r²SCAN run on stannite Cu2HgGeS4 (I-42m) finished: static permittivity = 15